First-principles data

Task: estimate the SevenNet-l3i5+D3(BJ) (machine-learned potential) result for K₂CdF₂I₂ in P4/mmm, No. 123.
Answer: softest optical mode frequency at q = 0 (negative if unstable) 38.90 cm^-1

Q: What does LDA give for In₅Sc₃N₈ in P4̄2m, No. 111?
A: The reciprocal of the direction-averaged inverse hole effective mass is 1.313 m0.

Task: estimate the PBE result for CdZnSeTe in P3m1, No. 156 ((101̄0)-plane biaxial strain: +3%).
Answer: c lattice constant 7.365 Å, ρ_calc 5.236 g/cm3, average nearest-neighbor distance 2.606 Å, smallest first-neighbour distance of tellurium 2.676 Å, longest Te bond length in the first coordination shell 2.909 Å and (101̄0) out-of-plane strain -2.435 %

Task: estimate the PBEsol result for Sr₂PtTeO₆ in C2/m, No. 12.
Answer: softest optical mode frequency at q = 0 (negative if unstable) 49.26 cm^-1, ε∞ (isotropic average) 3.909 and directionally averaged long-wavelength refractive index 1.977

Q: What does mBJ give for Mg₃Zn₅O₈ in Pm, No. 6?
A: The computed E_gap is 3.27 eV.

Q: What does PBEsol give for SrHfNi₂Sb₂ in R3m, No. 160 ([11̄00] axis strained uniaxially by -2%)?
A: The mean atomic volume is 21.3 A^3/atom.

Task: estimate the PBEsol result for SiGeSeS₃ in P1, No. 1 (remark: doubtful).
Answer: reciprocal of the direction-averaged inverse hole effective mass 1.153 m0

Q: What does rev-vdW-DF2 give for AlB₃N₄ in P6̄m2, No. 187?
A: The mean atomic volume is 10.7 A^3/atom.

Q: What does r2SCAN give for MgMn₆Sn₆ in P6/mmm, No. 191 (ferromagnetic configuration)?
A: The net magnetic moment μ is 1.56 Bohr magnetons per atom.

Q: What does PBE give for NbO2 in P42/mnm (on the lattice of VO2)?
A: The average nearest-neighbor distance is 1.891 Å and the average Nb-site bond length (6 nearest neighbors) is 1.939 Å.

Q: What does PW91 give for Ir₂Ni₂GeSi₃ in Pm, No. 6?
A: The near-Fermi-level density of states (DOS, window half-width ≈ 0.2 eV) is 0.322 states/eV per atom.

Task: estimate the PBE result for Cd₂STe in P4/mmm, No. 123 (remark: doubtful).
Answer: mean atomic volume 24.8 A^3/atom